VFe (space group Pm-3m)
functional: DFT (r2SCAN)
net magnetic moment: 0.4 μB/atom
experimental value: saturation moment per atom = 0.49 μB (CuZn type, 0 K, ordered state)